{"compound": "MoAs2Te2", "space_group": "#156", "method": "r2SCAN+rVV10", "magnetic moment per atom [μ_B/atom]": 0.00}
{"compound": "Hf3Te2Se4", "space_group": "P31m", "system": "start: r²SCAN, carriers: electrons", "method": "G0W0@r2SCAN, with spin-orbit coupling where it matters, at 300 K", "G0W0 electron density-of-states effective mass [m0]": 1.85}
{"compound": "KNa3Ta4Si8O28", "space_group": "#1", "method": "r²SCAN", "density ρ [g/cm3]": 4.44, "decomposition energy (negative if stable) [meV/atom]": 20, "crystal binding energy relative to isolated atoms [eV atom⁻¹]": 6.44}
{"compound": "double perovskite Sr2NiWO6", "space_group": "#87", "method": "Meep, on r2SCAN+U with the gap of HSE06", "extinction ratio of the wire-grid polarizer at 193 nm [dB]": 20.6, "transmittance of the wire-grid polarizer at 193 nm [%]": 27}
{"compound": "Ba3SnS", "space_group": "#62", "method": "r2SCAN+rVV10", "elastic shear modulus [GPa]": 14, "modulus of elasticity in tension [GPa]": 36}
{"compound": "CaBi2O4(001) surface", "space_group": "#1", "method": "r²SCAN", "E_surf [J/m^2]": 0.06}
{"compound": "K", "space_group": "#194", "method": "r²SCAN", "elastic shear modulus [GPa]": 1, "modulus of elasticity in tension [GPa]": 3, "measured": "K (bcc, Im-3m): Young's modulus = 3.5 GPa (83 K); K (phase not stated): shear modulus = 1.3 GPa (90 K, low reliability)"}
{"compound": "MgSb2I2", "space_group": "#166", "method": "r2SCAN+rVV10", "ΔH_f [eV atom⁻¹]": -0.69}